Calculated properties

Crystal  Case  Theory  Remark  H/D diffusivity ratio, D<sub>H</sub>/D<sub>D</sub>, at 100 °C  H/D diffusivity ratio, D<sub>H</sub>/D<sub>D</sub>, at 200 °C  H/D diffusivity ratio, D<sub>H</sub>/D<sub>D</sub>, at 300 °C  H/D diffusivity ratio, D<sub>H</sub>/D<sub>D</sub>, at 400 °C
a-InGaZnO<sub>4</sub>:H_i  model 7 (168 atoms/cell)  r²SCAN + transition-state theory  a learned potential made the glass; not checked against measurements  2.3  2.0  1.8  1.7